Q: What does DFT-LDA give for MoTe4W [Pmma] (remark: doubtful)?
A: The electron band mass is 0.48 mₑ.

Task: estimate the DFT (PBE) result for CoFe2Ni [P4/mmm] (-2.25% uniaxial strain along [100], other dimensions held).
Answer: calculated electronic band gap 0.00 eV

Q: What does DFT (PBE) give for In3GaAl2N6 [P3m1] (+0.8% uniaxial strain along [11-20])?
A: The unit-cell parameter a is 3.363 Å, the c is 16.49 Å, the density ρ is 5.648 g/cc, the average nearest-neighbor distance is 1.997 Å, the shortest Ga nearest-neighbour distance is 1.951 Å and the largest Ga–ligand distance in the first coordination shell is 2.039 Å.

Task: estimate the DFT (PBE) result for a two-dimensional crystal of NbSSe (-0.75% biaxial strain in its plane).
Answer: average DOS within approximately ±0.2 eV of the Fermi level 0.913 states/eV per atom, total energy per atom referenced to zero strain 1.952 meV per atom and avg. in-plane σ2D (tension > 0) -1.022 N/m

Task: estimate the GW (G0W0@PBEsol) result for Al4P2AsSb [P-42m].
Answer: calculated minimum direct energy gap 1.191 eV

Q: What does PW91 give for TaNbP2 [Pmm2]?
A: The calculated electronic band gap is 0.00 eV.

Q: What does DFT (PBEsol) give for As3In4Sb [Amm2] (-1.5% biaxial strain in the (001) plane)?
A: The largest As–ligand distance in the first coordination shell is 2.673 Å and the lattice strain Δd/d0 of the (001) planes is 1.646 %.

Q: What does DFT-LDA give for CsNbWO6 [Imma] (+3% biaxial strain in the (100) plane)?
A: The electron band mass is 0.77 mₑ.

Q: What does r2SCAN meta-GGA give for ClILi6O2 [P4/mmm]?
A: The calculated electronic band gap is 5.01 eV.

Q: What does r2SCAN+rVV10 give for Al3As8Ta3 [P-6]?
A: The calculated electronic band gap is 0.00 eV.

Task: estimate the PET-MAD-S 1.6 (machine-learned potential) result for S3Se5Sn4 [Cm] (-1% biaxial strain in the (010) plane).
Answer: total energy per atom referenced to zero strain 1.511 meV per atom and average of the two in-plane principal stresses (tension taken as positive) -0.919 GPa

Q: What does DFT (PBE) give for Hf3ZrO8 [P-4m2]?
A: The unit-cell parameter a is 3.597 Å, the c is 10.48 Å, the density ρ is 9.239 g/cc, the average nearest-neighbor distance is 2.068 Å, the shortest Zr nearest-neighbour distance is 2.075 Å and the largest Zr–ligand distance in the first coordination shell is 2.075 Å.

Q: What does DFT (PBE) give for RuRhCo2 [P3m1] (remark: doubtful: it includes the strain energy of another functional's geometry)?
A: The heat of formation is 0.10 eV/atom.

Q: What does DFT (PBEsol) give for HfO8Ti2Zr [Imm2]?
A: The average volume per atom is 11.5 Å³ per atom.

Q: What does DFT (PBEsol) give for La6AlSb [P4/mmm]?
A: The density ρ is 6.945 g/cc, the average nearest-neighbor distance is 3.454 Å, the unit-cell parameter a is 4.893 Å, the c is 9.810 Å and the average distance from the Sb site to its 12 nearest neighbors is 3.471 Å.

Task: estimate the DFT (PBEsol) result for Au2ZnGeS4 [I-42m] (at 4.5 GPa).
Answer: unit-cell parameter a 5.248 Å, density ρ 6.902 g/cc, average nearest-neighbor distance 2.297 Å, shortest S nearest-neighbour distance 2.242 Å, largest S–ligand distance in the first coordination shell 2.434 Å and change in cell volume -5.038 %

Q: What does r2SCAN meta-GGA give for N2TiVW2 [C2221] (-2% biaxial strain in the (001) plane)?
A: The largest W–ligand distance in the first coordination shell is 2.132 Å and the lattice strain Δd/d0 of the (001) planes is 1.407 %.

Q: What does DFT (PBE) give for As2GaIn [P3m1] (remark: doubtful)?
A: The elastic stiffness c44 is 25.02 GPa, the Poisson's ratio (Voigt–Reuss–Hill average) is 0.272, the Vickers hardness (empirical model) is 4.277 GPa, the polycrystalline longitudinal sound velocity is 4.171 km s⁻¹, the transverse wave speed cT in a polycrystalline solid is 2.334 km s⁻¹ and the Debye temperature (elastic) is 258.8 K.

Q: What does AM05 give for Mg3Cu3As4 [P-43m] (+3% biaxial strain in the (001) plane)?
A: The calculated electronic band gap is 0.00 eV.

As measured, Ge3N4 (P31c) has a density of 5.25 g/cm³ (α) and a = 8.196, c = 5.93 Å (α).
Task: estimate the DFT (PBEsol) result for α-germanium(IV) nitride.
Answer: density ρ 5.211 g/cc, average nearest-neighbor distance 1.836 Å, unit-cell parameter a 8.230 Å, c 5.952 Å and average distance from the Ge site to its 4 nearest neighbors 1.843 Å

Task: estimate the r2SCAN meta-GGA result for a two-dimensional crystal of MoS4W.
Answer: ionization potential 6.00 eV

Task: estimate the PET-OMat-S (machine-learned potential) result for CCr2Ge MAX phase [P63/mmc].
Answer: average volume per atom 11.2 Å³ per atom

Task: estimate the DFT (PBEsol) result for Cl5O4Re2 [P1] (+0.75% biaxial strain in the (001) plane) (remark: doubtful).
Answer: electron band mass 3.82 mₑ

Task: estimate the DFT (PBEsol) result for 6H-SiC [P63mc] (started as P63mc (form 2)) (remark: doubtful: it includes the strain energy of another functional's geometry).
Answer: energy relative to the R3m phase -0.80 meV per atom